DFT results

rhombohedral LiSr2O6I (#148) / r2SCAN+D4 / E_form: -2.11 eV atom⁻¹